Computed values

Calculations on C8H9BF5NS (P-1, no. 2) with HSE06 hybrid DFT yield a calculated lowest direct bandgap of 4.76 eV and a bandgap calculated with spin–orbit coupling (SOC) of 4.76 eV.
With r2SCAN+rVV10, we obtain for TcBr2 (C2/m) a shortest Tc–Tc bond length of 2.11 Å and a closest Tc–Br contact distance of 2.53 Å.
With r2SCAN+rVV10, we obtain for ordered Sn0.2Ge0.8Te (Immm, no. 71) a closest Ge–Te contact distance of 2.94 Å and a closest Sn–Te contact distance of 3.01 Å.
With r2SCAN meta-GGA, we obtain for Ga4AuRuY2 (Amm2, no. 38) a per-atom electron population of the occupied Ga(4s) states of 1.1, a normalized first moment of the occupied Ga 4s projected density of states about EF of -6.64 eV, a per-atom electron population of the occupied Ga(4p) states of 2.2 and a normalized first moment of the occupied Ga 4p projected density of states about EF of -2.98 eV.
With r2SCAN meta-GGA, we obtain for DyPS4 (I41/acd, no. 142) a per-atom electron population of the occupied Dy(5d) states of 1.7, a per-atom electron population of the occupied P(3p) states of 2.8, a per-atom electron population of the occupied S(3p) states of 4.6 and a centre of gravity of the occupied S 3p states with respect to the top of the valence band of -2.31 eV.
Calculations on SnZn2AuBa (I4mm, no. 107) with r2SCAN meta-GGA yield a closest Au–Zn contact distance of 2.65 Å, a closest Zn–Sn contact distance of 2.76 Å and a closest Ba–Sn contact distance of 3.56 Å.
With r2SCAN+rVV10, we obtain for C6H4BrNO2 (P21/c, no. 14) a calculated lowest direct bandgap of 3.54 eV.
Calculations on Ru2EuGe2 (I4/mmm, no. 139) with r2SCAN meta-GGA yield a magnetization M of 1.39 μB per atom.
Calculations on ordered CrAs0.25P0.75 (Pmm2, no. 25) with r2SCAN meta-GGA yield a magnetization M of 0.00 μB per atom.
Calculations on InPdLa2O6 (P21/c, no. 14) with r2SCAN meta-GGA yield a per-atom electron population of the occupied In(5s) states of 0.5, a centre of gravity of the occupied In 5s states with respect to the top of the valence band of -6.19 eV, a per-atom electron population of the occupied In(5p) states of 0.7, a centre of gravity of the occupied In 5p states with respect to the top of the valence band of -4.31 eV, a per-atom electron population of the occupied O(2p) states of 4.8 and a centre of gravity of the occupied O 2p states with respect to the top of the valence band of -3.14 eV.
With HSE06 hybrid DFT, we obtain for ZnPdSrSb2 (P4/nmm, no. 129) a calculated VBM–CBM gap of 0.00 eV.
With r2SCAN meta-GGA, we obtain for In2AgY3 (P4/mmm, no. 123) a per-atom electron population of the occupied In(5p) states of 2.3 and a normalized first moment of the occupied In 5p projected density of states about EF of -2.08 eV.
With r2SCAN+rVV10, we obtain for Cu6KCl12 (R-3, no. 148) an E_f of -0.94 eV per atom.
Calculations on CuLa2Ge3 (Fmmm, no. 69) with r2SCAN meta-GGA yield a wavelength of the dip in reflectivity of 500 nm and a reflectivity at the dip of 43 %.
Calculations on Rb2ZrH6 (Ama2) with r2SCAN shifted to the HSE06 gap yield a photon energy at which the direct absorption coefficient reaches 1 μm⁻¹ of 4.24 eV, a calculated offset of the absorption onset above the band gap of 0.19 eV, a photon energy at which the direct absorption coefficient reaches 10 μm⁻¹ of 4.42 eV, an α_direct at λ = 589 nm of 0.00 per μm and an ideal PCE at 0.5 μm absorber thickness (direct transitions only) of 0.0 %.
Calculations on Rb2GeOSe2 (C2/m, no. 12) with r2SCAN+rVV10 yield an electron effective mass in a direction tilted 18 degrees from the a axis of 0.29 m_e, a conduction-band effective mass at 18° from the normal to the (001) plane of 0.37 m_e and an electron effective mass along [010] of 0.65 m_e.
Calculations on CrZnRbCl6 (P312, no. 149) with r2SCAN+U+rVV10 shifted to the HSE06 gap yield an ordinary refractive index at 589 nm of 1.79 and a real part of the refractive index for E ∥ c at 589 nm of 1.76.
Calculations on AlY2LaC (P4/mmm, no. 123) with r2SCAN meta-GGA yield a plasma energy ħω_p of 1.07 eV, a root-mean-square Fermi velocity of 2.03 ×10⁵ m/s, an interconnect figure of merit ρλ of 96.7 ×10⁻¹⁶ Ω m², a lowest Drude plasma frequency of 1.01 eV, a largest intraband plasma frequency of 1.18 eV and a best-axis ρλ of 80.2 ×10⁻¹⁶ Ω m².
With r2SCAN meta-GGA, we obtain for Ru2La2Si (C2/c, no. 15) a reflectivity (450 nm) of 54 %, a reflectivity (550 nm) of 55 %, a reflectivity (633 nm) of 54 % and a reflectivity (650 nm) of 54 %.
Calculations on Pt2CsTe3 (R-3m, no. 166) with r2SCAN+rVV10 yield a rate of change of the band gap with pressure of -76.3 meV/GPa, a calculated band-gap deformation potential dE_g/d ln V of 1.72 eV, a calculated V(∂Eg^dir/∂V) of 1.72 eV and a K of 22.6 GPa.
Calculations on ordered Ta0.5Nb0.5Mo3 (P4/mmm, no. 123) with r2SCAN meta-GGA yield a real part of the dielectric constant at a wavelength of 633 nm of -1.9 and an ε″(633 nm) of 26.
With r2SCAN meta-GGA, we obtain for TcPuB2 (Pnma, no. 62) an E_f of -0.48 eV per atom.
With r2SCAN meta-GGA, we obtain for Y2Mg3Ga2 (C2/m) a per-atom electron population of the occupied Y(4d) states of 2.2, a normalized first moment of the occupied Y 4d projected density of states about EF of -1.48 eV, a per-atom electron population of the occupied Ga(4s) states of 1.3, a normalized first moment of the occupied Ga 4s projected density of states about EF of -6.32 eV, a per-atom electron population of the occupied Ga(4p) states of 2.9 and a normalized first moment of the occupied Ga 4p projected density of states about EF of -2.04 eV.
Calculations on Ce3K2S6 (C2/m, no. 12) with r2SCAN+rVV10 yield a magnetic polarization J of 0.071 T and a spin polarisation at the Fermi level of 100 %.
With r2SCAN meta-GGA, we obtain for Am4Cu4K2S9 (C2/m, no. 12) an E_f of -1.43 eV per atom.
With r2SCAN meta-GGA, we obtain for Ta2TiIn2S6 (C2/m, no. 12) a per-atom electron population of the occupied In(5s) states of 1.5, a normalized first moment of the occupied In 5s projected density of states about EF of -4.59 eV, a per-atom electron population of the occupied In(5p) states of 1.4, a per-atom electron population of the occupied Ti(3d) states of 2.7, a normalized first moment of the occupied Ti 3d projected density of states about EF of -3.25 eV and a per-atom electron population of the occupied Ta(5d) states of 3.8.
Calculations on Cs2ThN6O18 (P21/c, no. 14) with r2SCAN meta-GGA yield a hole effective mass along b of 38 m_e and a hole effective mass at 2° from the c axis of 47 m_e.
With r2SCAN+rVV10, we obtain for K2TlDyI6 (R3) an E_f of -1.44 eV per atom.
With r2SCAN+U, we obtain for MnPtSnO6 (P42nm) an average net Bader charge per Mn atom of 2.06 e, an average net Bader charge per Pt atom of 1.73 e, an average net Bader charge per Sn atom of 2.63 e and an average net Bader charge per O atom of -1.07 e.
Calculations on MoCoSr2O6 (P21/c, no. 14) with r2SCAN+U yield an n-type DOS effective mass of 2.6 m_e, an effective conduction band density of states (300 K) of 1e+20 per cm³, an energy difference from the first conduction band to the next with the same spin of 0.10 eV, a mh of 7.4 m_e, a mh* (DOS) of 10 m_e and a VB effective density of states at room temperature of 8.1e+20 per cm³.
With r2SCAN meta-GGA, we obtain for BiAlPd2Zr2 (I-42d, no. 122) an n-type DOS effective mass of 0.80 m_e, an effective conduction band density of states (300 K) of 1.8e+19 per cm³, an energy separation between the two lowest conduction bands of 0.00 eV, a mh of 1.4 m_e, a mh* (DOS) of 5.0 m_e and a VB effective density of states at room temperature of 2.8e+20 per cm³.
Calculations on BiPt4Ca (F-43m, no. 216) with r2SCAN meta-GGA yield an average net Bader charge per Ca atom of 1.43 e, an average net Bader charge per Pt atom of -0.53 e and an average net Bader charge per Bi atom of 0.70 e.